DFT results

LAK gives FeSi-type ZrSb (crystal structure from r2SCAN) a ballistic conductance per unit area across the (001) plane of 0.399 ×10¹⁵ S/m², a ballistic conductance per unit area across the (110) plane of 0.388 ×10¹⁵ S/m² and a ballistic conductance per unit area across the (111) plane of 0.400 ×10¹⁵ S/m².
DFT-r2SCAN predicts that vacancy-mediated Co diffusion in vanadium nitride [No. 187] (replacing nitrogen, with a nitrogen-site vacancy as its partner) (remark: not checked against measurements; an upper bound; a lower path may be missing; activation energies built on it missed their lab check) has a migration energy in the (001) plane of 3.62 eV and a peak energy of the highest impurity–vacancy exchange step, measured from the most strongly bound impurity–vacancy pair of 1.65 eV.
DFT-r2SCAN gives 4H-SiC (P63mc) with Ge on 6.25% of the Si sites (3.0×10²¹ cm⁻³) (periodic array of neutral dopants, site beside 4 C (hexagonal), at the undoped r2SCAN lattice, site symmetry 3m, no spin-orbit coupling) (remark: not checked against measurements; another form is close in energy, and other methods may prefer it) a number of delocalized host-band carriers per dopant atom of 0.00.
scalar-relativistic PBE0 gives the Mn + Ta system (two neutral atoms in free space) (lowest state found, E(AB) − E(A) − E(B)) (remark: not checked against measurements) an interatomic potential at 0.3 Å of 10040.4 eV, an interatomic potential at 0.35 Å of 6669.2 eV, an interatomic potential at 0.4 Å of 4516.1 eV, an interatomic potential at 0.45 Å of 3133.9 eV, an interatomic potential at 0.5 Å of 2234.9 eV and an interatomic potential at 0.6 Å of 1202.6 eV.
r2SCAN+rVV10 predicts that a Cl atom (bonded to Ga) of intact adsorbed GaCl3 on pristine NiAl(110) (at a coverage of 1.08/nm²) (remark: at best metastable, as a reacted form is lower) has a Cl–Ga bond length of 2.14 Å and a Δz above the uppermost heavy atom of the adsorbate-free surface of 3.7 Å.
RPBE on rescaled r2SCAN geometries gives S migration by the interstitial mechanism in TiAl [P4/mmm] (remark: not checked against measurements; run without spin, though r2SCAN would give the crystal moments) an Em (3D diffusion, without ZPE) of 1.81 eV and an Em for 3D diffusion (incl. r2SCAN ZPE) of 1.78 eV.
DD-r2SCAN gives Mn on Si's site in diamond cubic Si [Fd-3m] (net spin 4 μB at charge -1 and 5 μB at charge -2) a generalised configuration coordinate offset ΔQ between the -1 and -2 charge states of 1.49 amu^½ Å and a maximum atomic displacement between charge states -1 and -2 of 0.08 Å.
harmonic transition-state theory on RPBE//rev-vdW-DF2 gives the reaction SiCl2F2* → SiCl2F* + F* on Ni/Si-terminated NiSi(111) (remark: the saddle is mainly another motion than the bond's breaking) a log10 of the reverse rate constant in s⁻¹ at 300 °C, per site at unit coverages of -4.4 and a log10 of the reactive uptake coefficient per gas-surface collision at T = 300 °C of -13.8.
r2SCAN+rVV10 gives the reaction OH* + CF3COOH → O2CCF3* + H2O (surface group's replacement) on hydroxylated rutile SnO2(110) (4.7 terminal OH nm⁻², 4.7 bridging OH nm⁻²) (A = 1.29 nm² per surface cell) (remark: not checked against measurements; sensitive to the slab's thickness) a barrier height referenced to the adsorbed state of 0.88 eV, a transition-state energy relative to the separated reactants of -0.01 eV and an activation energy of the reverse reaction starting from the adsorbed products of 0.81 eV.
rev-vdW-DF2 gives cyclo[CCCH(O)CHCH] adsorbed on Mo(321) a shortest O–Mo bond length between adsorbate and surface of 2.10 Å, a shortest C–Mo bond length between adsorbate and surface of 2.19 Å, an intramolecular O–C bond length of the adsorbed species of 1.46 Å, a largest C-H bond length inside the adsorbate of 1.11 Å and a r_max(C–C), adsorbate-internal bonds of 1.56 Å.
HSE06 on r2SCAN geometries predicts that an In atom (bonded to 4 O and 1 H; to 5 O without the defect; 2.12 Å from the defect) at interstitial H (charge -1; as H on metal; nearest metals Zn at 1.6 Å, In at 2.1 Å, Zn at 2.1 Å, Ga at 3.0 Å and In at 3.2 Å) in reduced-density amorphous InGaZnO4 (ρ = 4.75 g cm⁻³) (remark: such values missed their lab check, which had only other elements; a learned potential made the glass; usually not the lowest form at this charge) has a nuclear quadrupole interaction constant C_Q(¹¹⁵In) of -169 MHz.
HSE06 ΔSCF on r2SCAN+rVV10 geometries gives a Hf atom (in C6H18HfN3; bonded to 3 N, and to 2 O of the surface) of reacted Hf(NMe2)4 (split into C6H18HfN3 (on Hf and O) and C2H7N (with H from the slab, with no bond to the surface)) on hydroxylated monoclinic HfO2(-111) surface (2.3 terminal OH/nm², 2.3 bridging OH/nm²) (at a coverage of 0.76/nm²) (remark: its lab check passed, but had no case like this; other products may be lower; less sure for a transition metal in a compound) a hafnium 4f7/2 core-electron binding energy shift (ΔCEBE) from the same level in the substrate of -0.74 eV.
ωB97M-V//ωB97X-D3(BJ) gives gaseous AlH(iBu) (name: hydrido(isobutyl)aluminium) an Al 3p character of the excess-electron orbital in the relaxed anion of 47 %, an Al 3s character of the excess-electron orbital in the relaxed anion of 30 %, a H 1s character of the excess-electron orbital in the relaxed anion of 9 %, a C 2p character of the excess-electron orbital in the relaxed anion of 7 %, a share of the attached electron's orbital in the relaxed anion not accounted for by the isolated atoms' occupied shells of 5 % and an excess-electron orbital RMS radius (optimised anion) of 2.1 Å.
r2SCAN+rVV10 predicts that wurtzite Al0.75Sc0.25N with O on 6.25% of the anion sites and compensating vacancies on 2.08% of the cation sites ((0001) film at -3% biaxial strain, one quasi-random Al35Sc12N45O3 cell) (remark: not checked against measurements) has a static dielectric constant in the c-plane, strain-clamped of 8.59 and a static dielectric constant along c at fixed strain of 10.56.
HISS + transition-state theory with a kT/h prefactor gives V_O defect in the interface region of a-HfO2 on a-InGa3Zn2O8 (1.4 Å into the amorphous InGa3Zn2O8 from interface 1, total charge +2, reaction: H in the O vacancy + H on a nearby anion → the vacancy + H2) (remark: one path at one site in one model; not checked against measurements) a decadic logarithm of the forward rate constant in 1/s, corrected for zero-point energy, at 125 °C of 5.0, a decadic logarithm of the forward rate constant in 1/s, corrected for zero-point energy, at 400 °C of 8.5, a base-10 logarithm of the reverse rate constant (s⁻¹) including zero-point energy at 125 °C of 4.5 and a base-10 logarithm of the reverse rate constant (s⁻¹) including zero-point energy at 400 °C of 8.2.
DFT-HSE06 predicts that tetragonal HfO2 in P42/nmc with Zr on 75% of cation sites, dopants filling adjacent cation planes in sequence, normal to c of the polar phase (supercell of Zr24Hf8O64, σij = 0 for all components) has a calculated Eg (counting any defect levels) of 5.85 eV.
RPBE on r2SCAN geometries predicts that Sn in an interstitial position (Sn_i) in cobalt disilicide [No. 225] (remark: not checked against measurements; it pushes an atom of Si off its site) has an E_sol(Sn) vs. bulk Sn of 3.01 eV.
rev-vdW-DF2 predicts that CH2CH(C)O on Rh(211) has a net Bader charge of the adsorbate of -0.71 e, a work function shift on adsorption at 1 adsorbate per 1.07 nm² of -0.07 eV and a harmonic ν_max of the adsorbate of 3001 cm⁻¹.
PBE0-D3(BJ)//ωB97X-D3(BJ) gives the gas-phase dissociative electron attachment e⁻ + c-C4F8O → C4F7O (SMILES F[C]1OC(F)(F)C(F)(F)C1(F)F) + F⁻ (parent molecule: octafluorotetrahydrofuran) (remark: not checked against measurements) a thermodynamic energy threshold E_thr at 0 K of 1.79 eV.
LAK + Boltzmann transport with a constant relaxation time predicts that Ru2YSi2 [No. 139] (crystal structure from r2SCAN) (remark: the same calculation in r2SCAN missed its lab check on Hall coefficients for a constant mean free path) has an ordinary Hall effect (OHE) coefficient in a weak a-axis magnetic field at 295 K (negative for electrons) of 2.34 ×10⁻¹⁰ m³/C, a low-field ordinary Hall coeff. (295 K, B ∥ c, n-type negative) of 1.41 ×10⁻¹⁰ m³/C and an ordinary RH at 295 K (low-field limit, directional average, negative if electron-like) of 2.03 ×10⁻¹⁰ m³/C.
DFT-HSE06 predicts that a vacancy on the In sublattice next to a vacancy on the P sublattice (V_In–V_P) in indium phosphide (charge -1, spin 1/2, about C3v symmetry, nucleus: P with 3 In at 2.51 to 2.53 Å, 4.83 Å from the atom with the most spin, mean of 3 alike) (remark: this charge is never the stable one; the isotropic part lacks core polarization) has a smallest-magnitude principal value of the ³¹P hyperfine tensor of 1.51 MHz, a median-magnitude eigenvalue of A(³¹P) of 1.63 MHz and a ³¹P principal hyperfine coupling constant (largest in magnitude) of 3.85 MHz.
RPBE-D3//r2SCAN+rVV10 predicts that acetic acid adsorbed on hydroxylated monoclinic ZrO2(-111), with 4.5 bridging OH per nm² (coverage 0.75 per nm², reacted: split into C2H3O2 (on Zr) and H (on O), 1 O-H bond opened) (remark: not checked against measurements; other products may be lower) has an adsorption energy with surface reaction, referenced to the gas-phase molecule (exothermic negative) of -1.43 eV.
rev-vdW-DF2//r2SCAN+rVV10 gives Co(CO)3(NO) adsorbed on bare α-Al2O3(0001) (coverage 0.73 per nm², intact) (remark: not checked against measurements; a bond of the surface opens) an adsorption energy E_ads (negative = exothermic) of -0.99 eV.
r2SCAN+rVV10//rev-vdW-DF2 predicts that dissociation of adsorbed Al(CH3)2BrCl into Al(CH3)2Br* and Cl* on Al-terminated Al3Ta(110) (remark: this method puts whole depositions too far uphill) has a reaction energy with each species adsorbed separately of -0.32 eV.
DFT-r2SCAN gives As on the Si site at the coincidence interface between B20 CoSi(001) and Ti-terminated TiN(111) (one impurity atom per 1.15 nm², near-coincidence match of 6:15 surface cells, in-plane rotation 0°, misfit accommodated by straining TiN 1.5% and -2.4%) (remark: not checked against measurements; an idealized interface, with no sites tried inside the TiN; the host has moments that may be an artifact; the interface was relaxed in a higher electronic state) a segregation energy at the most stable site, relative to a substitutional site in bulk CoSi (negative = favorable segregation) of -0.87 eV.
transition-state theory on r2SCAN+rVV10 predicts that the reaction Ru(CO)3(tmm·H)* + H2 → RuH(CO)3* + tmm·H2 on amorphous TiO2 with 4.1 OH per nm², carrying the product of O-H* + Ru(tmm)(CO)3 → O-Ru(CO)3(tmm·H)* (1.46 nm² cell, gas at 10 Pa) (remark: not checked against measurements; one patch of a glass that a learned potential made; with estimated vibrations) has a log₁₀ of the Arrhenius prefactor for the surface reaction starting from the adsorbed state, in s⁻¹, at 250 °C of 11.8 and a log10 of the surface reaction rate constant relative to the adsorbed state, k in s⁻¹, T = 250 °C of -0.3.
ωB97M-V//r2SCAN+rVV10 gives the reaction O-[C8H11O2Si]* + Ru(EtCp)2 → O-Ru(EtCp)* + [C8H11O2Si]EtCp (Ru(EtCp)2 = bis(ethylcyclopentadienyl)ruthenium) at a full inhibitor layer of trimethoxy(phenyl)silane (bound by SiPh(OMe)3 + H* → SiC8H11O2* + CH4O; 2.1 per nm²), less one molecule per cell, on non-crystalline SiO2 with 4.1 surface OH groups per square nanometer (A = 1.45 nm² per cell) (remark: not checked against measurements; a higher saddle may lie on the way; from a constrained structure, not a true saddle; one patch of a glass that a learned potential made; the reference layer relaxed to a lower form; the slab has a lower form) a transition-state energy relative to the separated reactants of 3.91 eV and a surface reaction barrier starting from the adsorbed state of 5.00 eV.
HSE06 on r2SCAN+rVV10 geometries predicts that the nonpolar Pbcn phase of HfO2 with 6.25% of the cations replaced by Gd, 6.25% by Sc and 3.12% of the O atoms removed for charge neutrality (cell and ions relaxed to zero stress, single Hf28Gd2Sc2O62 SQS cell) (remark: not checked against measurements; 4f levels left out) has a shift of the highest occupied level from its position in the polar Pca2_1 phase, using anion alignment of -0.36 eV and a CBM relative to the polar Pca21 phase's CBM, anion-aligned of -0.32 eV.
scalar-relativistic LDA gives the Te + Au system (two neutral atoms in free space) (lowest state found, E(AB) − E(A) − E(B)) (remark: not checked against measurements) an interatomic potential at 1.5 Å of 33.20 eV, an interatomic potential at 1.6 Å of 19.76 eV, an interatomic potential at 1.8 Å of 5.330 eV, an interatomic potential at 2 Å of -0.616 eV, an interatomic potential at 2.2 Å of -2.807 eV and an interatomic potential at 2.4 Å of -3.342 eV.
rev-vdW-DF2 gives Ni(CH2CHCH2)(CH2CCH2) dissociation into Ni(CH2CHCH2) and CH2CCH2 on the Ni-terminated (100) surface of δ-Ni2Si (lattice axes b < a < c) (remark: this method missed its lab check) a barrier height from the adsorbed reactant to the transition state of 0.45 eV.
r2SCAN+rVV10 gives B-doped wurtzite AlN with B on 8.33% of cation sites, confined to alternate (0001) planes (supercell of Al44B4N48, σij = 0 for all components) (remark: this method missed its lab check) a k_t² of 6.0 %.
unimolecular rate theory on ωB97M-V//PBE0-D3(BJ) predicts that gaseous RuCl3 (10 Pa in 100 Pa of N2) (remark: this method missed its lab check on main-group rates; spin-orbit coupling is treated only roughly) has an upper bound on the total one-step unimolecular decomposition rate constant, as log10(k/s⁻¹), at 100 °C of -18.4, an upper bound on the total one-step unimolecular decomposition rate constant, as log10(k/s⁻¹), at 200 °C of -12.1, an upper bound on the total one-step unimolecular decomposition rate constant, as log10(k/s⁻¹), at 300 °C of -8.0, an upper bound on the total one-step unimolecular decomposition rate constant, as log10(k/s⁻¹), at 400 °C of -5.3 and a lower bound on the temperature at which the total one-step unimolecular decomposition rate reaches 0.01 s⁻¹ of 580 °C.